| Crystal | Space group | Theory | Result |
|---|---|---|---|
| hexagonal Y3Mg3RhAl2 | P-62m | DFT (r2SCAN) | volume 23 Å³/atom |
| rhombohedral Sr2Ag17 | R-3m | DFT (r2SCAN) | colour CIELAB (L*) 95; colour CIELAB (a*) 0.00; colour CIELAB (b*) 4; colour CIELAB (C*) 4 |
| cubic CaIn7 | Fm-3m | DFT (r2SCAN) | field gradient Vzz (Ca) 0.00 ×10²¹ V/m² |
| MnPd4PtP | P4/mmm | DFT (r2SCAN) | nearest neighbours (Pd–P) 2.41 Å; nearest neighbours (Mn–Pt) 2.76 Å |
| tetragonal Cs2Sr2BiSb | P4mm | r2SCAN+rVV10 | quadrupole coupling size (Bi) 99.2 MHz; highest NQR line (Bi) 16.5 MHz; field gradient Vzz (Sb) 3.57 ×10²¹ V/m²; field gradient's asymmetry (Sb) 0.00; quadrupole coupling size (Sb) 46.8 MHz; highest NQR line (Sb) 14.1 MHz |
| monoclinic Sn2OBr2 | C2/m | r2SCAN+rVV10 | nearest neighbours (Sn–O) 2.05 Å; nearest neighbours (Sn–Br) 2.95 Å |
| LiAcBiH | P3m1 | DFT (r2SCAN) | field gradient Vzz (Bi) 3.92 ×10²¹ V/m²; field gradient's asymmetry (Bi) 0.00; quadrupole coupling size (Bi) 40.0 MHz; highest NQR line (Bi) 6.67 MHz; field gradient Vzz (H) -0.045 ×10²¹ V/m²; field gradient's asymmetry (H) 0.00 |
| Sc2CrAgC | P4/mmm | DFT (r2SCAN) | mean Bader basin volume (Sc) 11.2 Å³; mean Bader basin volume (Cr) 15.3 Å³; mean Bader basin volume (Ag) 29.4 Å³; mean Bader basin volume (C) 15.0 Å³ |